DFT results

crystal, space group, theory, density of Dy d states at the Fermi level [per eV per Dy atom]
Dy₃SnC, Pm3̄m, r²SCAN+rVV10, 0.60